Simulation summary

amorphous SiO2 surface at a coverage of 4.1 OH per nm², surface Si atom (bonded to H and 3 O; 3.5 Å below the adsorbate-free surface's top heavy atom) beside reacted BH3 (split into BH2 (on O) and H (on Si)), coverage 0.69 per nm² by r²SCAN+rVV10 (remark: one small patch, and a learned potential made the glass; the surface is metastable, as it has a lower form; other products may be lower) -> d_Si-H 1.48 Å, shortest Si–O bond length 1.61 Å, length of the longest silicon–oxygen bond 1.62 Å